Computed values

According to HSE06-D3(BJ) on r2SCAN+rVV10 geometries, Cl2 (one molecule) on free-standing 1H-MoS2 monolayer with a V_MoS6 defect (remark: r2SCAN+rVV10 missed its lab check on the few such cases measured; the empty opening is metastable; one such state, which may not be the lowest) has an energy relative to the free gas, dissociated and chemisorbed of -7.10 eV.